First-principles data

hexagonal TaN (tantalum nitride) [No. 189], diffusion of interstitial Cd | RPBE on r2SCAN geometries (remark: not checked against measurements; may not be converged with the cell's size) | solution energy at the highest saddle point, relative to bulk Cd: 13.69 eV
tetragonal Ta (tantalum) [No. 136], diffusion of interstitial Rh | PBEsol on r2SCAN geometries (remark: not checked against measurements) | solution energy at the highest saddle point, relative to bulk Rh: 3.07 eV
tetragonal IrO2 (iridium oxide) [No. 136], diffusion of interstitial In | optB86b-vdW on r2SCAN geometries (remark: not checked against measurements; a structure wasn't relaxed in its final electronic state) | solution energy at the highest saddle point, relative to bulk In: 4.52 eV
hexagonal TiB2 (titanium diboride) [No. 191], diffusion of interstitial Mn | optB86b-vdW on r2SCAN geometries (remark: not checked against measurements; may not be converged with the cell's size) | solution energy at the highest saddle point, relative to bulk Mn: 8.46 eV
hexagonal HfB2 (hafnium diboride) [No. 191], diffusion of interstitial Mg | DFT (r2SCAN) (remark: not checked against measurements; may not be converged with the cell's size) | solution energy at the highest saddle point, relative to bulk Mg: 13.91 eV
hexagonal Zr (zirconium) [No. 194], diffusion of interstitial Zn | PBEsol on r2SCAN geometries (remark: not checked against measurements; a lower path may be missing) | solution energy at the highest saddle point, relative to bulk Zn: 1.88 eV
hexagonal ZrB2 (zirconium diboride) [No. 191], diffusion of interstitial Pd | DFT (r2SCAN) (remark: not checked against measurements; may not be converged with the cell's size) | solution energy at the highest saddle point, relative to bulk Pd: 10.91 eV
tetragonal MoSi2 (molybdenum disilicide) [No. 139], diffusion of interstitial Ir | PBEsol on r2SCAN geometries (remark: not checked against measurements; may not be converged with the cell's size) | solution energy at the highest saddle point, relative to bulk Ir: 7.70 eV
cubic RuSi (ruthenium monosilicide) [No. 221], diffusion of interstitial Cr | optB86b-vdW on r2SCAN geometries (remark: not checked against measurements) | solution energy at the highest saddle point, relative to bulk Cr: 6.41 eV | true interstitial energy above the ground-state configuration on a host lattice site: 0.00 eV